formula, symmetry, case, method, cleavage energy [J/m²]
monoclinic InBiS, C2/m, "nanosheet, 5 layers", PET-OMat-S+D3(BJ) (machine-learned potential), 0.41